Computed values

According to DFT (LDA), lonsdaleite (C) (#194) (+2% biaxial strain parallel to (0001)) has a calculated lowest direct band-gap energy E_dir of 4.636 eV. Experimentally, unstrained C (diamond, Fd-3m) has a smallest direct gap of 7.3 eV (298 K).
At the PBE0@PBE level, a sheet of SnS2 (+1.5% biaxial strain in its plane) shows a calculated lowest direct band-gap energy E_dir of 3.467 eV.
At the DFT-PBEsol level, cubic spinel ZnIn2O4 (-1% [110] uniaxial strain) shows a calculated lowest direct band-gap energy E_dir of 1.256 eV.
At the DFT (LDA) level, Y3Sc2BN6 (#156) (remark: doubtful: the gap is so narrow that the bands may be crossed or inverted) shows a calculated lowest direct band-gap energy E_dir of 0.884 eV.
According to DFT-PBE, Bi2ScAlO6 (#123) (at 2 GPa) has a calculated lowest direct band-gap energy E_dir of 1.032 eV.
At the LDA (VWN) level, ScInO3 (R3c) shows a calculated lowest direct band-gap energy E_dir of 2.832 eV.
At the GW (G₀W₀@LDA) level, α-CsCl (Pm-3m) shows a calculated lowest direct band-gap energy E_dir of 7.455 eV. When CsCl (Pm-3m) is measured, the band gap is 8.3 eV.
According to DFT-PBE, tetragonal BaTiO3 (#99) (-1.5% [001] uniaxial strain) has a calculated lowest direct band-gap energy E_dir of 2.283 eV. Experiment gives unstrained BaTiO3 (tetragonal, P4mm) a smallest direct gap of 3.05 eV (single crystal, 298 K, from k^2 extrapolation, optical absorption edge).